Computed values

We ran DFT (PBE) on the (10-10) surface of delafossite AgInO2 (R-3m) (5.8 Å film) and found that its work function is 5.6 eV.